compound	case	functional	remark	result
amorphous InGaZnO4 generated with a cooling rate of 3 K/ps	Ga atom (bonded to 4 O; 3.83 Å from the defect) at an O vacancy holding one H (charge -1; as H on metal; the missing O was bonded to 2 Ga and 2 Zn; nearest metals Zn at 1.3 Å, Zn at 1.6 Å, Ga at 2.3 Å, In at 2.8 Å and Ga at 3.2 Å)	HSE06 on r2SCAN geometries	such values missed their lab check; a learned potential made the glass; it may ionize in a larger cell; metals trap two of the electrons, and in HSE06 such forms are almost never as stable as charge +1; the sign means little, as η is near 1	C_Q(⁷¹Ga) 18.7 MHz
the reaction C2H5* → CH3* + CH2* on N/Ti-terminated TiN(100)	-	RPBE//rev-vdW-DF2	not checked against measurements	reaction energy for separately adsorbed reactants and products 1.44 eV
Mg1 O1	P_Mg center, +3 charge state, excluding phonon scattering by free carriers	PBEsol (partly with r2SCAN force constants) + T-matrix and Boltzmann transport	the same calculation in r2SCAN missed its lab check on dopants that give free carriers; the defect's scattering is probably a little low	critical defect density nc for a 10% loss of lattice thermal conductivity (LTC) at 300 K 3.2e+19 per cm³; critical defect density nc for a 50% loss of lattice thermal conductivity (LTC) at 300 K 6.2e+20 per cm³
gas-phase ion-pair formation e⁻ + VCl3(OEt) → VCl2(OEt)⁺ + Cl⁻ + e⁻	-	PBE0-D3(BJ)//ωB97X-D3(BJ)	not checked against measurements	thermodynamic threshold energy at 0 K 7.98 eV